- Ba3Tm2S6 (R-3c, No. 167): GGA-PBEsol f-electron excitation energy to the unoccupied bands in the Hubbard-I approximation 5.6 eV
- La3SmAl2 (Fmm2): GGA-PBEsol f-electron excitation energy to the unoccupied bands in the Hubbard-I approximation 5.2 eV